Simulation summary

- Na3Ba2V2Se8 in P2, no. 3: r2SCAN meta-GGA density ρ 3.97 g/cm3, atomisation energy per atom 3.81 eV/atom, DOS at EF 0.06 per eV per atom
- NH2Se2Br2 in P-1: r2SCAN+D4 density ρ 3.76 g/cm3, ΔE vs. competing phases 185 meV per atom
- Cr3O8 in P-1, no. 2: r2SCAN+U density ρ 3.13 g/cm3, ΔE vs. competing phases 59 meV per atom
- SrZnO2 in Pnma, no. 62: r2SCAN meta-GGA density ρ 5.59 g/cm3, ΔE vs. competing phases -16 meV per atom, atomisation energy per atom 4.56 eV/atom
- Fe7MoO12 in P1, no. 1: r2SCAN+U density ρ 5.09 g/cm3, ΔE vs. competing phases 63 meV per atom
- G-phase Zr6Ni7Al16: r2SCAN meta-GGA density ρ 5.32 g/cm3, ΔE vs. competing phases -29 meV per atom, atomisation energy per atom 4.96 eV/atom, DOS at EF 0.43 per eV per atom
- Rb2MnSe2 in Ibam: r2SCAN meta-GGA density ρ 3.86 g/cm3, ΔE vs. competing phases -39 meV per atom, atomisation energy per atom 3.24 eV/atom
- Be4BN in I41/amd, no. 141: r2SCAN meta-GGA density ρ 2.36 g/cm3, atomisation energy per atom 4.70 eV/atom